Sc₂GeSe [R3̄m], (101̄0) slab, d_slab = 4.4 Å
functional: HSE
D(E) averaged from about 0.2 eV below to about 0.2 eV above EF: 0.276 states/eV per atom

Co₂Pt₂Cu₃ [C2/m], (1 0 0) slab, d_slab = 10.2 Å
functional: HISS
D(E) averaged from about 0.2 eV below to about 0.2 eV above EF: 0.297 states/eV per atom
spin polarization near the Fermi level: -18.89 %
largest local magnetic moment (spin contribution): 2.528 Bohr magnetons

LaCo₂Ga₅ [Immm], (0 1 0) slab, d_slab = 13.7 Å
functional: HSE03
D(E) averaged from about 0.2 eV below to about 0.2 eV above EF: 0.386 states/eV per atom

TiPd₂In [P6₃/mmc]
functional: DFT-LDA
D(E) averaged from about 0.2 eV below to about 0.2 eV above EF: 0.420 states/eV per atom

Co₂PtNi₃ [R3̄m], (0001) slab, d_slab = 12.4 Å
functional: r²SCAN
D(E) averaged from about 0.2 eV below to about 0.2 eV above EF: 0.964 states/eV per atom
spin polarization near the Fermi level: -69.22 %
largest local magnetic moment (spin contribution): 2.063 Bohr magnetons

Mg₃AgCu₂ [P4/mmm], (1 1 0) slab, d_slab = 8.8 Å
functional: rev-vdW-DF2
remark: doubtful
D(E) averaged from about 0.2 eV below to about 0.2 eV above EF: 0.404 states/eV per atom

Co₃PdNi₆ [P2₁/m], (0 1 0) slab, d_slab = 5.2 Å
functional: HSE
D(E) averaged from about 0.2 eV below to about 0.2 eV above EF: 0.191 states/eV per atom
spin polarization near the Fermi level: 50.04 %
largest local magnetic moment (spin contribution): 2.314 Bohr magnetons

CaGa2Al [Pnma], (001) surface, 5.6 Å film
functional: HSE
D(E) averaged from about 0.2 eV below to about 0.2 eV above EF: 0.272 states/eV per atom